First-principles data

Task: estimate the DFT-r2SCAN result for Ta on Ru's site at the coherent twin boundary on (111) in ruthenium (No. 225) (remark: not checked against measurements).
Answer: E_seg at the site nearest the fault plane, negative for binding 0.085 eV and ΔE_seg (most favorable site near the fault, negative = segregation favored) -0.058 eV

Task: estimate the PBEsol on r²SCAN geometries result for Nb on W's site at the stacking fault on (110) in tungsten disilicide (No. 139) (1/4[11̄1] translation across the fault plane) (remark: not checked against measurements).
Answer: E_seg at the site nearest the fault plane, negative for binding -0.095 eV and ΔE_seg (most favorable site near the fault, negative = segregation favored) -0.131 eV

Q: What does RPBE on r²SCAN geometries give for Ta on Al's site at the antiphase boundary on (112) in nickel monoaluminide (No. 221) (1/2[111̄] translation across the fault plane) (remark: not checked against measurements)?
A: The E_seg at the site nearest the fault plane, negative for binding is -0.309 eV.

Task: estimate the PBEsol on r²SCAN geometries result for W on Ir's site at the antiphase boundary on (110) in Ir-Al compound IrAl (No. 221) (shift vector 1/2[11̄1], laterally offset from the ideal fault structure) (remark: not checked against measurements; the reference site may not be converged; the guest's magnetic state differs between sites; this method finds another magnetic state).
Answer: E_seg at the site nearest the fault plane, negative for binding 0.070 eV

Q: What does RPBE on r²SCAN geometries give for Ti on Rh's site at the intrinsic stacking fault on (111) in rhodium (No. 225) (remark: not checked against measurements)?
A: The E_seg at the site nearest the fault plane, negative for binding is -0.162 eV.

Task: estimate the r²SCAN (VASP) result for interstitial He at the extrinsic stacking fault on (111) in GaAs (F-43m) (charge 0) (remark: not checked against measurements).
Answer: segregation energy E_seg for the most favourable site at or adjacent to the fault (negative for binding) -0.190 eV

Task: estimate the RPBE on r²SCAN geometries result for Mg on Al's site at the antiphase boundary on (110) in ruthenium aluminide (No. 221) (shift vector 1/2[11̄1], laterally offset from the ideal fault structure) (remark: not checked against measurements).
Answer: E_seg at the site nearest the fault plane, negative for binding -0.408 eV

Task: estimate the r²SCAN+rVV10 on rescaled rev-vdW-DF2 geometries result for Ni/Si-terminated NiSi(111) with one Ni atom 0.3 Å below the surface replaced by As (indexed with b < a < c, As off-site after relaxation) (remark: the same calculation in rev-vdW-DF2 missed its lab check on pure metals; reference state: metastable, as a structure with a displaced host atom lies over 1 eV lower).
Answer: segregation energy E_seg with respect to the same type of site at a depth of 4.0 Å (negative if this site is favoured) -3.17 eV

Q: What does r²SCAN+rVV10 on rescaled rev-vdW-DF2 geometries give for Sn in place of one Co atom 0.1 Å below the Co/Si-terminated CoSi(100) surface (Sn relaxes off the site) (remark: the same calculation in rev-vdW-DF2 missed its lab check on pure metals; the slab may have a lower magnetic state; metastable, as the impurity lies lower away from the site)?
A: The segregation energy E_seg with respect to the same type of site at a depth of 4.3 Å (negative if this site is favoured) is -4.77 eV.

Task: estimate the DFT-r2SCAN result for Li on Ta's site at the top of the slip by 1/2[1-11] on (110) in tantalum (No. 229) (remark: not checked against measurements).
Answer: E_seg at the site nearest the fault plane, negative for binding -0.230 eV and Δγ per 1% of sites (dilute random solution estimate) -11.8 mJ/m²

Task: estimate the DFT-r2SCAN result for N on As's site at the coherent twin boundary on (111) in indium arsenide (No. 216) (rotation twin, q = 0) (remark: not checked against measurements).
Answer: E_seg at the site nearest the fault plane, negative for binding -0.006 eV and Δγ per 1% of sites (dilute random solution estimate) -0.3 mJ/m²

Q: What does DFT-r2SCAN give for Se on Ti's site at the I2 stacking fault on (0001) in titanium (No. 194) (remark: not checked against measurements; the reference site may not be converged; this method probably overstates the magnetism)?
A: The E_seg at the site nearest the fault plane, negative for binding is -0.482 eV.